Formula; Space group; Case; Theory; Remark; E_f [eV]
La2Rh3Al; R-3m, No. 166; neutral V_La, 24-atom supercell, referenced to the pure elements; OFR2; doubtful: it includes the strain energy of another functional's geometry; 2.25